Crystal	Case	Theory	Greatest atomic displacement in the substrate at the instant the recoiling WF2 escapes [angstrom]
clean W(110) surface after addition of 7.1 F/nm²	recoil ejection of WF2 from the surface, collective kick of the WF2 unit (shared ligands in) along the surface normal, outward, 10 W–W and 3 F–W bonds to the surface, W at −1.55 Å relative to the highest atom, 0.85 nm² cell, 0 K, one 12.25 eV trajectory	r²SCAN molecular dynamics	0.74